Simulation summary

According to DFT-HSE06, SbRh3 (space group Pm-3m) (-1.2% biaxial strain in the (001) plane) has a lowest zone-center optical phonon frequency (negative if imaginary) of 123.2 cm^-1.